ScTiCN (P4/nmm, tetragonal) | r2SCAN | heat of formation -1.52 eV/atom
TmNiC2 (Amm2, orthorhombic) | r2SCAN | G-modulus 110 GPa | E 274 GPa
Mn4NiBi4 (P4/mcc, tetragonal) | r2SCAN | heat of formation 0.00 eV/atom
RbGdSi(CN2)4 (I-4, tetragonal) | r²SCAN+rVV10 | crystallographic density Dx 3.16 g/cm^3 | formation energy with respect to competing phases 32 meV per atom | atomization energy per atom 5.91 eV/atom